DFT results

[RPBE on r2SCAN geometries] AlCTa2 (P6_3/mmc, No. 194), Sb at the Ta position (remark: not checked against measurements): solution energy (against bulk Sb and bulk Ta) = 4.44 eV
[HSE] IGZO (P2/m, No. 10), vacancy on the Ga sublattice adjacent to Al at the Ga position, ordered cations, spin moment of 1 μB in the 0 charge state and 0 μB in the -1 charge state (remark: one charge is never the lowest (negative U); the carrier changes its orbital on the way; such barriers missed their lab check, and real ones can be far lower): classical capture barrier from the configuration-coordinate curves (electron capture at charge 0) = 0.03 eV, Marcus capture barrier (electron capture at charge 0) = 0.02 eV, Marcus capture barrier (hole capture at charge -1) = 0.02 eV
[PBEsol on HSE06 geometries] monoclinic hafnium oxide (P2_1/c, No. 14), Ta at the Hf position adjacent to Si at the Hf position, charge 0, spin 1/2, about C1 symmetry, nucleus: Si with 3 O at 1.67 to 1.70 Å, part of the defect and with the most spin: net spin on the atom (in its Voronoi cell) = 0.553 electrons
[r2SCAN with a full core hole] indium gallium oxide (amorphous, 1 In per 5 Ga), O atom (neighbours Ga at 1.85 Å (which has 4 O), Ga at 1.91 Å (5 O), Ga at 1.97 Å (4 O)), pristine, quenched model 2, 1 eV broadening, energies calibrated against the measured ZnO peak (remark: such values missed their lab check; a learned potential made the glass): onset of the O K-edge absorption (where the cross-section reaches 0.25 Mb) = 532.71 eV, centroid of the O K-edge absorption (over 528 to 548 eV) = 538.62 eV, peak energy of the O K-edge absorption (the only peak) = 534.8 eV
[HSE] silicon-I, Ni interstitial adjacent to a substitutional Sn atom, charge +1, spin 1/2, about Cs symmetry, nucleus: Si with 4 Si at 2.34 to 2.37 Å, 4.46 Å from the atom with the most spin, mean of 2 alike (remark: sensitive to the k-mesh; the isotropic part lacks core polarization): isotropic ²⁹Si hyperfine coupling a = -7.87 MHz, axial ²⁹Si hyperfine coupling b (A∥ = a + 2b) = -2.67 MHz
[transition-state theory on RPBE//r2SCAN+rVV10] α-cristobalite SiO2(101) with single silanols (one OH per surface Si) at 4.9 per nm², reaction O-Ni(iPr-amd)* + H2S → O-Ni(SH)* + HiPr-amd (co-reactant's ligand exchange; following O-H* + Ni(iPr-amd)2 → O-Ni(iPr-amd)* + HiPr-amd; the grafted Ni is bonded to one O and one OH of the surface; iPr-amd = N,N'-diisopropylacetamidinato), 1.63 nm² surface cell (remark: r2SCAN+rVV10 missed its lab check on barriers; a lower path may exist; a spin crossing wasn't calculated; the reference surface isn't in its lowest form; the reference surface relaxed to a lower form): log10 of the rate constant of crossing the barrier in s⁻¹ (from the adsorbed state, 300 °C) = 4.0, log10 of the rate constant of crossing the barrier in s⁻¹ (from the adsorbed state, 400 °C) = 5.3
[ωB97M-V/SMD//B3LYP-D4] OH⁻-mediated Si–O bond scission in the SiO2 model cluster Si(OSiH3)(OH)2-OSiH3 in water, 1 further explicit water, etchant at 1 mol/L, associative path (remark: this method missed its lab check; with so few waters the barrier may be far off): Gibbs energy barrier at 25 °C (largest rise from the reactants or any minimum reached first) = 51.6 kJ/mol, log10 of the Eyring rate per bond in s⁻¹ (25 °C, 1 mol/L of etchant) = 3.8, log10 of the second-order Eyring rate constant per bond in L mol⁻¹ s⁻¹ (25 °C, dilute limit) = 9.3
[DD-PBE0 on HSE06 geometries] α-alumina, Hg at the Al position, charge 0, spin 1/2, about C1 symmetry, nucleus: Al with 6 O at 1.84 to 1.97 Å, 1.89 Å from the atom with the most spin: quadrupole coupling eQVzz/h of ²⁷Al = -3.07 MHz, net spin on the atom (in its Voronoi cell) = -0.003 electrons